Computed values

| formula | system | method | remark | log10 of the reaction rate per free site (s⁻¹) from the gas at 1 Torr and 25 °C | log10 of the reaction rate per free site (s⁻¹) from the gas at 1 Torr and 250 °C | log10 of the reaction rate per free site (s⁻¹) from the gas at 1 Torr and 600 °C |
|---|---|---|---|---|---|---|
| Si(100)-(2×1), with one H on each dimer atom | etch step (*Si)SiF3 + HCl(g) → *SiH + SiClF3(g) (HCl breaking the last Si-Si back bond; once the site has reacted with 2 HF), 1.18 nm² cell | transition-state theory on RPBE//r2SCAN+rVV10 | r2SCAN+rVV10 missed its lab check on barriers; a lower path may exist; other bonds change too | -32.7 | -17.6 | -9.4 |